Simulation summary

With r2SCAN, we obtain for VMo2NbSe8 [P2/m] a volumetric mass density of 6.642 g/cm^3, a mean nearest-neighbour distance of 2.508 Å, an a of 6.360 Å, a b-axis lattice constant of 3.375 Å, a unit cell dimension c of 11.27 Å and a conventional unit cell angle β of 90.54 degrees.
With r2SCAN, we obtain for WPd2Cu [Fmmm] a volumetric mass density of 13.53 g/cm^3, a mean nearest-neighbour distance of 2.687 Å, an a of 5.373 Å, a b-axis lattice constant of 5.375 Å, a unit cell dimension c of 7.823 Å and an average W-site bond length (12 nearest neighbors) of 2.714 Å.
With r2SCAN, we obtain for Co₃PtGe₄ [C2/m, monoclinic] a volumetric mass density of 9.951 g/cm^3, a mean nearest-neighbour distance of 2.400 Å, an a of 11.75 Å, a b-axis lattice constant of 3.783 Å, a unit cell dimension c of 5.061 Å and a conventional unit cell angle β of 100.6 degrees.
With HSE06, we obtain for ScB₂N₃ [Amm2, orthorhombic] a volumetric mass density of 2.915 g/cm^3, a mean nearest-neighbour distance of 1.551 Å, an a of 5.010 Å, a b-axis lattice constant of 2.704 Å, a unit cell dimension c of 18.27 Å and an average B-site bond length (5 nearest neighbors) of 1.998 Å.